First-principles data

compound	theory	remark	standard deviation across sites of the energy of a hydroxyl next to two trapped electrons relative to the hydride in charge state -1 [eV]
interstitial hydrogen in amorphous indium tungsten oxide (In:W = 5:1)	DD-PBE0	a learned potential made the glass; not checked against measurements	0.45